Calculated properties

| Compound | System | Method | Remark | Initial-state O 1s binding-energy shift (relative to its element's mean in the defect-free film) [eV] | Initial-state O 1s binding-energy shift (relative to the same atom without the defect) [eV] |
|---|---|---|---|---|---|
| amorphous mixed oxide of indium, gallium and zinc in the atomic proportions 1:4:1 | O atom (neighbours Ga at 1.81 Å (which has 4 O), Zn at 1.92 Å (4 O), Zn at 1.97 Å (4 O); 2.63 Å from the defect) at an O vacancy (charge +2; the missing O was bonded to 2 Ga and 2 Zn; nearest metals Ga at 2.0 Å, Zn at 2.4 Å, Ga at 2.8 Å, Zn at 2.9 Å and Zn at 3.3 Å) | r²SCAN | not checked against measurements; a learned potential made the glass; without the cell's charged background, about 0.2 eV higher per unit of positive charge; with the core hole its sign may differ | -0.10 | 0.55 |
| amorphous GaZnO_x (Ga/Zn = 2/1) | O atom (bonded to 3 Ga; 3.65 Å from the defect) at interstitial H (charge -1; as H on metal; nearest metals Ga at 1.7 Å, Zn at 1.8 Å, Ga at 2.2 Å, Zn at 3.0 Å and Ga at 3.1 Å) | r²SCAN | not checked against measurements; a learned potential made the glass; usually not the lowest form at this charge; without the cell's charged background, about 0.2 eV higher per unit of positive charge; with the core hole its sign may differ | -0.74 | -0.21 |